Simulation summary

* Cd(pyrazine)2GeF6: r2SCAN-D4 −ΔE<sub>ads</sub>(CO<sub>2</sub>) 46.8 kJ mol⁻¹, −ΔE<sub>ads</sub>(C<sub>2</sub>H<sub>2</sub>) 48.8 kJ mol⁻¹
* Cd(pyrazine)2NbOF5 at −2% strain: r2SCAN-D4 −ΔE<sub>ads</sub>(CO<sub>2</sub>) 47.2 kJ mol⁻¹, −ΔE<sub>ads</sub>(C<sub>2</sub>H<sub>2</sub>) 48.5 kJ mol⁻¹, E<sub>b</sub>(Xe) 30.7 kJ mol⁻¹